Calculated properties

HfZrCN (P3m1, trigonal), S on the N site (site 1 of 3), 1 in 9 | PBEsol | substitution energy: 1.89 eV
TiNbSi(10-10) (P-62m, hexagonal), 5.9 Å film | mBEEF (remark: doubtful: it includes the strain energy of another functional's geometry) | E_surf: 2.55 J/m2